Task: estimate the r2SCAN meta-GGA result for Sc7ZrO4 in P1.
Answer: intrinsic resistivity at 300 K 78.7 uOhm cm

Q: What does DFT (PBEsol) give for Sc3Ti4Ge2N10 in P-3m1?
A: The intrinsic resistivity at 300 K is 35.2 uOhm cm.

Task: estimate the r2SCAN meta-GGA result for tetragonal Li$_{2}$PdH$_{2}$ in I4/mmm, No. 139.
Answer: intrinsic resistivity at 300 K 10.8 uOhm cm

Q: What does r2SCAN meta-GGA give for trigonal Ni$_{2}$Be$_{2}$Si in P3m1, No. 156?
A: The intrinsic resistivity at 300 K is 9.9 uOhm cm.

Task: estimate the r2SCAN meta-GGA result for tetragonal TiNb$_{2}$Cu in P4/nmm, No. 129.
Answer: intrinsic resistivity at 300 K 48.5 uOhm cm

Task: estimate the r2SCAN meta-GGA result for tetragonal TiTaC$_{2}$ in I4$_{1}$/amd, No. 141.
Answer: intrinsic resistivity at 300 K 16.5 uOhm cm

Task: estimate the r2SCAN meta-GGA result for rhombohedral Na$_{2}$CaSi$_{4}$ in R$\bar{3}$m, No. 166.
Answer: intrinsic resistivity at 300 K 48.1 uOhm cm

Task: estimate the r2SCAN meta-GGA result for rhombohedral TbNiAl$_{4}$Ge$_{2}$ in R$\bar{3}$m, No. 166.
Answer: intrinsic resistivity at 300 K 15.4 uOhm cm

Q: What does r2SCAN meta-GGA give for rhombohedral Li$_{2}$Zr$_{2}$N$_{3}$ in R$\bar{3}$m, No. 166?
A: The intrinsic resistivity at 300 K is 167.9 uOhm cm.

Q: What does r2SCAN meta-GGA give for rhombohedral YZrNbB$_{6}$ in R3m, No. 160?
A: The intrinsic resistivity at 300 K is 9.4 uOhm cm.

Task: estimate the r2SCAN meta-GGA result for orthorhombic Zr$_{2}$O in Pnnm, No. 58.
Answer: intrinsic resistivity at 300 K 35.0 uOhm cm

Task: estimate the r2SCAN meta-GGA result for hexagonal Zr$_{2}$NiAs$_{2}$ in P6$_{3}$/mmc, No. 194.
Answer: intrinsic resistivity at 300 K 41.3 uOhm cm